Simulation summary

Q: What does PET-OMat-S (machine-learned potential) give for Mg3Sc4Hf (P4/mmm)?
A: The Voigt–Reuss–Hill shear modulus is 28.86 GPa, the Young's modulus E in the Hill approximation is 73.12 GPa, the c11 is 94.65 GPa, the c12 is 18.26 GPa, the c13 is 43.56 GPa and the c33 is 70.39 GPa.

Q: What does HSE06 give for trigonal SnPb2SSe2 (P-3m1) (remark: doubtful: it includes the strain energy of another functional's geometry)?
A: The E_f is -0.5 eV per atom.